PBEsol gives Rh at the Σ7 (321)[-111] symmetric tilt grain boundary in bcc Mo (one solute atom per 0.93 nm²) (remark: the same calculation in r2SCAN missed its lab check) an impurity segregation energy from substitutional solution in bulk molybdenum, energetically most favourable site (negative if bound) of -1.16 eV.